Computed values

Within r2SCAN+U, Sr3FeGe2O9 (#164) is found to have an elastic constant C14 of 23.8 GPa.
Within r2SCAN+SOC, NiIrPt (#99) is found to have a magnetic anisotropy energy density of -5.15 MJ/m³ and a magnetic anisotropy energy (MAE) of -1.3 meV per magnetic atom.
Ba8AuN2 (C2/c) was studied in r2SCAN+rVV10, where its maximum ρλ over the transport axes equals 258 ×10⁻¹⁶ Ω m².
Within r²SCAN, chantalite (CaAl2SiO4(OH)4) (at 300 K) is found to have a lattice thermal conductivity κ_l in the c direction of 5.1 W/m-K.
Within r2SCAN with HSE06 band edges, a Cl_O center in In3GaO6 (#206) (in the growth that favours it most) (remark: further charges may be stable) is found to have a formation energy in the +1 charge state with the Fermi level at the valence band maximum of -0.84 eV.
R32 Ni3S2(10-11) on Pm-3m KMgH3(100) was studied in r2SCAN+rVV10 with HSE06 band edges (remark: this method failed a lab check: a barrier's change between two metals on one substrate), where its φ_Bn equals 1.68 eV and its φ_Bp equals 1.93 eV.
Pn-3m Cu2O(110) on R-3m TlBiS2(10-14) was studied in r2SCAN+rVV10 with HSE06 band edges (remark: this method missed its lab check), where its valence-band offset (Cu2O minus TlBiS2) equals -0.03 eV and its conduction-band offset (Cu2O minus TlBiS2) equals 1.69 eV.
Rb3BiF7 (Cm) was studied in r²SCAN, where its electron effective mass in a direction tilted 6 degrees from the a axis equals 8.2 m_e and its electron effective mass at 6° from the normal to the ab plane equals 24 m_e.
Within r²SCAN, YMg4Pt (#51) is found to have a number of electrons per f.u. not assigned to any atom of 0.22.
Within r²SCAN, Sr2Au2In3 (#12) is found to have a V_zz at the Au nucleus of 10.7 ×10²¹ V/m² and an EFG asymmetry parameter η at the Au site of 0.56.
Within r2SCAN with HSE06 band edges, a Mn_La center in Ba2LaAg5S6 (#12) is found to have a (0/−) charge transition level above the VBM of 0.40 eV and a (0/−) charge transition level below the CBM of 1.85 eV.
Within r²SCAN, the 197Au Mössbauer spectrum of Sr3Ag3Au (C2/m) is found to have a Mössbauer quadrupole splitting of gold of 1.80 mm/s, a V_zz at the Au nucleus of 16.5 ×10²¹ V/m² and an EFG asymmetry parameter η at the Au site of 0.39.